First-principles data

r2SCAN+rVV10 run on P4/nmm ZrSiS(001)/P6/mmm SrAg5(10-10) interface finished: interfacial work of separation = 1.15 J/m2, shortest interatomic distance across the interface = 2.79 Å, contact potential difference = 1.71 eV
r2SCAN+rVV10 run on Pnma HfSi(210)/R-3c Ga2O3(01-12) interface (remark: this method failed a lab check: work of separation) finished: interfacial work of separation = 1.91 J/m2
r2SCAN+rVV10 with HSE06 band edges run on F-43m TiPtSn(110) deposited on P212121 Ag2SiO3(011) finished: band offset VBM(TiPtSn) − VBM(Ag2SiO3) = 1.17 eV, band offset CBM(TiPtSn) − CBM(Ag2SiO3) = 0.36 eV
r²SCAN run on Te in place of Ge or Si at the interface of Ge on Si(110), 1.59×10¹⁴ per cm² finished: segregation energy from bulk Si = -0.13 eV, segregation energy from bulk Ge = 0.04 eV, partitioning energy (bulk Ge minus bulk Si) = -0.17 eV
r2SCAN+rVV10 with HSE06 band edges run on film of Fm-3m HoS(100) on C2/m HgCdO2(11-1) (remark: this method failed a lab check: a barrier's change between two metals on one substrate; 4f levels left out) finished: n-type Schottky barrier height = -0.01 eV, p-type Schottky barrier height = 1.86 eV
HSE run on Si→Al substitution at the CoSi2(001)/Si(001) interface (0.5 ML Co model), 1.69×10¹⁴ per cm² (remark: the contact is strongly strained; an idealized interface; the same calculation in r2SCAN failed its lab check) finished: segregation energy from bulk Si = -1.39 eV, energy to transfer the dopant from the CoSi2 interior to the interface = -0.28 eV, transfer energy from bulk Si to bulk CoSi2 = -1.11 eV
dielectric-dependent PBE0 run on amorphous Mg0.9B0.1O0.76N0.19 on Ge (remark: a learned potential made the glass; this method failed its lab check) finished: calculated insulator band gap = 4.260 eV
r2SCAN+rVV10 run on F-43m GaSb(110) on F-43m TiNiSn(110) finished: interfacial work of separation = 2.57 J/m2, shortest interatomic distance across the interface = 2.48 Å, interface dipole = -0.27 eV
r2SCAN+rVV10 with HSE06 band edges run on film of R-3m Sb(0001) on P-3m1 La2O3(0001) (remark: this method failed a lab check: a barrier's change between two metals on one substrate) finished: n-type Schottky barrier height = 3.23 eV, p-type Schottky barrier height = 2.04 eV
r2SCAN+rVV10 run on I41/amd Sn(100)/F-43m GaN(110) interface finished: shortest interatomic distance across the interface = 2.25 Å, interface dipole = -0.33 eV
r2SCAN with HSE06's opening run on amorphous SiO2/largely crystalline HfO2 with an oxide layer of 75% Lu and 25% Ga (remark: a learned potential made the glass) finished: calculated slab E_g = 4.945 eV
a dielectric-dependent hybrid+SOC run on Ba0.5Sr0.5Hf0.25Sn0.75O3/Ba0.5Sr0.5Zr0.25Ti0.75O3 on KTaO3(001) (remark: this method failed a lab check: barrier for electrons) finished: band offset CBM(Ba0.5Sr0.5Zr0.25Ti0.75O3) − CBM(Ba0.5Sr0.5Hf0.25Sn0.75O3) = -1.007 eV
HSE run on O in place of C at the interface of TiC(111) on 4H-SiC(000-1), 3.05×10¹⁴ per cm² (remark: a lone dopant may differ; an idealized interface; the same calculation in r2SCAN failed its lab check on Si and Ge) finished: substitutional site energy on the C site in the interior of 4H-SiC, relative to the main interface site = 2.73 eV, substitutional site energy on the carbon sublattice, third atomic layer of 4H-SiC, with the main interface site as zero = 3.06 eV, E_rel (C site, TiC atomic layer 2, main interface site = 0) = 0.00 eV, E_rel (C site, TiC interior, main interface site = 0) = -1.25 eV
r2SCAN+rVV10 run on Fm-3m HfO2(111) (distorted by relaxation)/P63/mmc Ru(0001) interface (remark: it rests on a soft mode; an idealized interface; this method failed its lab check) finished: ion-relaxed inverse interfacial capacitance C_i⁻¹ = -0.2 m²/F, excess equivalent oxide thickness Δt_eq with ions relaxed in the field = -0.1 Å
r2SCAN+rVV10 run on Pt(001) coating on X1 oxyorthosilicate-type La2SiO5(100) (remark: this method failed a lab check: a work of adhesion's change between two substrates) finished: interfacial work of separation = 1.23 J/m2, metal–substrate work of adhesion W_a (not exceeding 2σ_metal) = 1.23 J/m2, equilibrium wetting angle θ_eq = 120 °
r2SCAN+rVV10 run on Cr(110) coating on Ta-terminated TaN(10−11) (tungsten carbide type) finished: interfacial work of separation = 4.41 J/m2, metal–substrate work of adhesion W_a (not exceeding 2σ_metal) = 4.41 J/m2, equilibrium wetting angle θ_eq = 66 °, separation between the metal and substrate slabs = 2.38 Å